At the DFT (PBEsol) level, hexagonal intermetallic Zn₃Cu (space group P6₃/mmc, #194) shows a resistivity at 300 K of 4 μΩ cm.
According to PBEsol+DMFT, C54 TiSi2 (space group Fddd) has a largest lasting moment of a d shell in the paramagnet of 0.081 μB, a largest instantaneous moment of a d shell of 1.638 μB and a mass enhancement of the quasiparticles of 1.097.
According to r2SCAN meta-GGA, monoclinic CaMg₃H₄As₄ (space group P2, #3) (remark: doubtful: it relaxed to a cell whose proportions differ from the given one's by over 8%) has a computed band gap of 1.7 eV.
At the r2SCAN meta-GGA level, orthorhombic Be₂AsN₃ (space group Cmc2₁, #36) shows a bulk modulus of 202 GPa.
According to r2SCAN meta-GGA, FePt2In (space group P4/mmm) (remark: not the ground state) has a net moment of 0.9 μB per atom.
At the r2SCAN meta-GGA level, tetragonal rubidium manganese iodide (Rb₂MnI₄) (space group I4/mmm, #139) (-2.25% biaxial strain in the (001) plane) shows a computed band gap of 2.8 eV.
According to r²SCAN+rVV10, orthorhombic Fe₂BC (space group Amm2, #38) has a volume of 8 Å³ per atom.
At the MACE-MPA-0 (machine-learned potential) level, monoclinic Cu₂ZnSnSeSTe₂ (space group Cm, #8) shows a bulk modulus of 49 GPa.
At the MACE-MPA-0 (machine-learned potential) level, tetragonal intermetallic VRh (space group P4/mmm, #123) shows a lowest optical phonon at the zone centre (negative if imaginary) of 118.5 cm⁻¹.
According to HSE06 hybrid DFT, cubic intermetallic Ag₂Al (space group Fm3̄m, #225) has a density of states within about 0.2 eV of the Fermi level of 0.345 states/eV per atom and a mean Fermi velocity of 13.33 10⁵ m/s.
At the DFT (PBEsol) level, monoclinic Al₆AsPS₄ (space group C2/m, #12) (on the lattice of Sc6AsPS4) shows a density of states within about 0.4 eV of the Fermi level of 0.283 states/eV per atom.
At the PET-OMat-S (machine-learned potential) level, orthorhombic ordered Ba₀.₅Sr₀.₅PtGe₃ (space group Amm2, #38) shows a volume of 22 Å³ per atom.
At the r²SCAN+SOC level, orthorhombic intermetallic SrCaAuCu (space group Amm2, #38) shows a density of states within about 0.2 eV of the Fermi level of 0.558 states/eV per atom and a mean Fermi velocity of 4.642 10⁵ m/s.
At the r2SCAN meta-GGA level, tetragonal intermetallic Rh₂CuSn (space group P4/mmm, #123) shows an energy of formation of -0.3 eV per atom.
According to r2SCAN meta-GGA, trigonal Hf₂CN₄ (space group P3̄m1, #164) has a computed smallest direct gap of 3.081 eV.
At the rev-vdW-DF2 level, hexagonal intermetallic SrSn₅ (space group P6/mmm, #191) shows an energy of formation of -0.2 eV per atom.
At the SOGGA level, LaScO3 (space group P-6m2) shows a hole mass (harmonic mean over directions) of 1.476 m_e, a shear modulus (Hill average) of 37.93 GPa, a Young's modulus (Hill average) of 102.7 GPa, an elastic constant C11 of 157.8 GPa and an elastic constant C12 of 104.9 GPa.
According to DFT (PBEsol), cubic rubidium strontium iridium hydride (RbSrIrH₆) (space group F4̄3m, #216) (remark: doubtful) has a hole mass (harmonic mean over directions) of 8.353 m_e.
According to DFT (PBEsol), NaAgF2 (space group P21/m) (remark: doubtful) has a static permittivity of 11.
According to optB88-vdW, hexagonal ordered In₀.₂₅Al₀.₇₅Se (space group P6₃mc, #186) (at 4.5 GPa) has a computed smallest direct gap of 1.750 eV.
According to SevenNet-0 (machine-learned potential), cubic vanadium tantalum nitride (V₃TaN) (space group Pm3̄m, #221) has a shear modulus (Hill average) of 17.46 GPa, a Young's modulus (Hill average) of 51.43 GPa, an elastic constant C11 of 414.3 GPa, an elastic constant C12 of 265.4 GPa, an elastic constant C44 of 2.30 GPa and a Poisson's ratio (Hill average) of 0.473.
According to DFT (PBEsol), orthorhombic strontium calcium zinc arsenide (SrCaZnAs₂) (space group Cmc2₁, #36) (+1.6% biaxial strain in the (100) plane, other dimensions held) has a lowest optical phonon at the zone centre (negative if imaginary) of 76.02 cm⁻¹.
At the MACE-MPA-0 (machine-learned potential) level, tetragonal ordered Rb₀.₂₅K₀.₇₅NaS (space group I4mm, #107) shows a shear modulus (Hill average) of 13.84 GPa, a Young's modulus (Hill average) of 35.00 GPa, a highest zone-centre vibration of the computed cell of 226.4 cm⁻¹, an energy of mixing from KNaS and RbNaS in the P4/nmm structure of 2.738 meV/atom, a Poisson's ratio (Hill average) of 0.265 and a longitudinal speed of sound in a polycrystal of 4.470 km/s.
At the mTASK level, trigonal lithium strontium thallium chloride (LiSrTlCl₆) (space group P312, #149) (remark: doubtful) shows a mean electron mass of 1.15 electron masses.
At the PET-MAD-S 1.6 (machine-learned potential) level, hexagonal francium scandium telluride (FrScTe₂) (space group P6₃/mmc, #194) shows a bulk modulus of 30 GPa.
According to r2SCAN meta-GGA, rhombohedral ordered Sc₀.₅In₀.₂₅Ga₀.₂₅N (space group R3m, #160) has a lattice constant a of 3.174 Å, a lattice constant c of 30.78 Å, a density of 6.132 g/cm³ and a mean distance to the nearest neighbour of 2.217 Å.
According to r2SCAN meta-GGA, monoclinic tantalum tungsten carbide (TaWC) (space group Cm, #8) has a volume of 13 Å³ per atom.
According to SevenNet-l3i5 (machine-learned potential), orthorhombic TiNbRh₂Pt₂Zn₂ (space group C222, #21) (remark: without LO-TO splitting) has a top optical phonon of 216 cm⁻¹.
At the MACE-MPA-0 (machine-learned potential) level, Ni2Pt2Al (space group C2/m) shows a lowest optical phonon at the zone centre (negative if imaginary) of 96.53 cm⁻¹.
At the MACE-MPA-0 (machine-learned potential) level, NaSbS (space group P21/m) (remark: without LO-TO splitting) shows a top optical phonon of 343 cm⁻¹.
At the MS0 level, SrLi2GeS2Se2 (space group C2) (+1% biaxial strain in the (001) plane) shows a volume of 23 Å³ per atom.
At the DFT (PBEsol) level, tetragonal LaRh₂B₂O (space group I4/mmm, #139) (+4.5% shear strain between [110] and [001]) shows a density of states within about 0.2 eV of the Fermi level of 0.355 states/eV per atom, an energy relative to the unstrained cell of 7.336 meV/atom and a shear stress of 4.182 GPa.